- Mo(HCl)(NH2)Cl4 adsorbed on Mo/N-terminated β-Mo2N(001): rev-vdW-DF2 (remark: some starts fell apart, so it may be short-lived) smallest bond length between N of the adsorbate and Mo of the surface 2.16 Å
- SiI2N(CH3)2 adsorbed on Si-terminated Mo5Si3(110): rev-vdW-DF2 (remark: some starts fell apart, so it may be short-lived) smallest bond length between N of the adsorbate and Mo of the surface 2.48 Å, smallest bond length between Si of the adsorbate and Mo of the surface 2.45 Å, longest C-N bond length in the adsorbate 1.49 Å, d(N–Si) in the adsorbate 1.83 Å, longest Si-I bond length in the adsorbate 2.61 Å
- NH2(ad) on a Mo(110) slab preloaded with 2.3 C5H4Et groups per nm², surface cell area 1.75 nm²: rev-vdW-DF2 smallest bond length between N of the adsorbate and Mo of the surface 2.14 Å, d(N–H) in the adsorbate 1.03 Å